Calculated properties

r²SCAN-D4/SMD//B3LYP-D4 run on HF + SiF₃(CH₂OH) → CH₃OH + SiF₄ (in water), 1 M in pure H2O, no dissociation, no explicit solvent waters (remark: checked against only a few measurements; the continuum hydrates HF too weakly) finished: change in Gibbs energy on reaction at 25 °C = -130.1 kJ mol⁻¹